V_O–F complex near the a-Al<sub>2</sub>O<sub>3</sub>/bixbyite In<sub>2</sub>O<sub>3</sub>(001) interface, 0.0 Å from interface 2 on the amorphous Al<sub>2</sub>O<sub>3</sub> side by DFT (r2SCAN) (remark: one site in one model; includes a wider rearrangement of the stack; a lower structure may be missing; not checked against measurements) -> binding energy (positive if bound) relative to interstitial F 5.2 Å into the amorphous Al2O3 (Fermi level at the VBM of bixbyite In2O3) 2.55 eV, binding energy (positive if bound) relative to interstitial F 5.2 Å into the amorphous Al2O3 (Fermi level at mid-gap of bixbyite In2O3) 2.55 eV, binding energy (positive if bound) relative to interstitial F 5.2 Å into the amorphous Al2O3 (Fermi level at the CBM of bixbyite In2O3) 2.55 eV